Calculated properties

With HSE06 defect energies in mass action, we obtain for Al-doped 4H-SiC (10^20.45 cm⁻³) grown at 2200 °C with an anion share of 1 (remark: in holes, at the solubility limit) a log10 of the doping limit per cm³ of 19.38. Calculations on orthorhombic ScHfO₂Br₂ [Pmm2] with HSE06+D3 yield an energy of formation of -2.61 eV per atom. Calculations on the H₃CO/Cl-terminated Si dimer (H₃CO–Si–Si–Cl) with GGA-PBE yield a strain and crowding energy of 0.14 eV per dimer. With r²SCAN+rVV10, we obtain for cubic Ba₃BiO [Pm3̄m] a density of 6.67 g/cm³, an energy above competing phases of 25 meV/atom, a cohesive energy of 4.17 eV/atom and a states at Fermi level of 0.53 per eV per atom. With a learned potential, which relaxed it where DFT didn't, we obtain for LaInGe [P4/nmm] a volume, as a learned potential alone relaxes it of 25.72 Å³ per atom, a formation energy, as a learned potential alone relaxes it of -0.556 eV per atom and an energy above rivals, as a learned potential alone relaxes it of 180 meV per atom. With VASP (PBE), we obtain for MoC/HfO₂ (2.2 nm)/SiO₂ (1 nm) with 2 Y in the cap plane and 4 Ta in the contact plane a threshold voltage of 0.258 V, a log10 of the gate leakage of -7.31 A/cm² and an effective work function of 4.49 eV. Calculations on rhombohedral Cu₇Zn₄S₈ [R3m] with r²SCAN yield a calculated band gap of 0.00 eV. With GGA-PBE, we obtain for monoclinic LiBaNiGe [P2₁/m] a net moment of 0.00 μB per atom.